Calculated properties

A (11-20)-oriented surface of ordered KCl0.5Br0.5 [R-3m, no. 166] (8.8 Å film) was studied in DFT (PBE), where its conduction band minimum below the vacuum level equals 1.62 eV.

The (010) surface of Nb2VSn [Ama2] (11.0 Å film) was studied in DFT-LDA (remark: doubtful: it includes the strain energy of another functional's geometry), where its surface energy equals 2.45 J/m^2.